First-principles data

tetragonal LiTi (P4/nmm) / PBEsol / ρ: 2.543 g/cm^3 / mean nearest-neighbour (NN) spacing: 2.761 angstrom / cell parameter a: 2.801 angstrom / c-axis length: 9.126 angstrom / average of the 12 shortest interatomic distances from the Li site: 3.016 angstrom
SnSi2O6 (C222) / PBEsol / ρ: 3.084 g/cm^3 / mean nearest-neighbour (NN) spacing: 1.652 angstrom / cell parameter a: 5.213 angstrom / lattice constant b: 9.537 angstrom / c-axis length: 5.867 angstrom / average of the 4 shortest interatomic distances from the Sn site: 1.927 angstrom
rhombohedral Zn2PI (R-3m) / PBEsol / ρ: 5.903 g/cm^3 / mean nearest-neighbour (NN) spacing: 2.615 angstrom / cell parameter a: 3.800 angstrom / c-axis length: 19.47 angstrom / average of the 3 shortest interatomic distances from the Zn site: 2.473 angstrom
rhombohedral SnCo4Mn2Sb (R-3m) / LDA / ρ: 9.724 g/cm^3 / mean nearest-neighbour (NN) spacing: 2.518 angstrom / cell parameter a: 4.137 angstrom / c-axis length: 20.26 angstrom / average of the 8 shortest interatomic distances from the Sn site: 2.546 angstrom
monoclinic VTaSe5 (Pm) / PBEsol / ρ: 6.331 g/cm^3 / mean nearest-neighbour (NN) spacing: 2.414 angstrom / cell parameter a: 4.919 angstrom / lattice constant b: 4.318 angstrom / c-axis length: 7.740 angstrom / angle between the a and c axes of the conventional cell: 91.23 °
rhombohedral C5Si9 (R3m) / PBEsol / ρ: 3.037 g/cm^3 / mean nearest-neighbour (NN) spacing: 1.922 angstrom / cell parameter a: 3.145 angstrom / c-axis length: 59.89 angstrom / average of the 4 shortest interatomic distances from the C site: 1.908 angstrom
cubic La4MgP4O (P-43m) / PBEsol / ρ: 5.019 g/cm^3 / mean nearest-neighbour (NN) spacing: 2.400 angstrom / cell parameter a: 6.199 angstrom / mean radius of the first coordination shell around the lanthanum site: 2.337 angstrom
CsRu2O6 (Fd-3m) / PBEsol / ρ: 5.613 g/cm^3 / mean nearest-neighbour (NN) spacing: 2.031 angstrom / cell parameter a: 10.07 angstrom / average of the 6 shortest interatomic distances from the Ru site: 1.895 angstrom